Calculated properties

Task: estimate the PBE result for HfMoC (hafnium molybdenum carbide) [P3m1, No. 156].
Answer: volume 14.2 Å³ per atom

Q: What does PBE give for PdSe [Fm-3m]?
A: The elastic constant C44 is 10.59 GPa and the Poisson's ratio (Hill average) is 0.383.

Task: estimate the PBE result for Mn2SnS4 (manganese tin sulfide) [Cmmm, No. 65] (remark: doubtful).
Answer: density of states within about 0.2 eV of the Fermi level 0.088 states/eV per atom

Q: What does PBE give for zinc-blende CdTe [F-43m]?
A: The lattice constant a is 6.628 Å, the density is 5.474 g/cm³ and the mean distance to the nearest neighbour is 2.870 Å.
In the lab, it shows a = 6.48 Å (β, cubic) and a density of 5.86 g/cm³ (300 K).